Computed values

Formula	Symmetry	Method	Remark	Highest zone-center phonon frequency [cm⁻¹]
MgCdTe₂	No. 31	r2SCAN+rVV10	without LO-TO splitting	260
BaLaCuTe₂Se	No. 63	r2SCAN+rVV10	without LO-TO splitting	183
LaInO3	R-3c	DFT-r2SCAN	has imaginary modes; without LO-TO splitting	647
Na₂Si₂S₅	No. 63	DFT-r2SCAN	without LO-TO splitting	620